DFT results

DD-RSH-CAM gives Sc on Si's site in 4H-SiC (P63mc) (on the 2a site with 4 C neighbours at a mean 1.88 Å) a distance between Sc and its nearest neighbor C in the +1 charge state of 2.10 Å, an off-center distance of the Sc dopant, charge state +1 of 0.19 Å, a distance between Sc and its nearest neighbor C in the 0 charge state of 2.09 Å, an off-center distance of the Sc dopant, charge state 0 of 0.15 Å, a distance between Sc and its nearest neighbor C in the -1 charge state of 2.10 Å and an off-center distance of the Sc dopant, charge state -1 of 0.07 Å. r²SCAN predicts that a Sc substitutional in diamond (carbon) has a distance between Sc and its nearest neighbor C in the -1 charge state of 1.86 Å and an off-center distance of the Sc dopant, charge state -1 of 0.11 Å.